Calculated properties

At the HSE12 level, Co$_3$In$_2$O$_8$ (C2/m) shows a volume per atom of 10.2 Å^3/atom.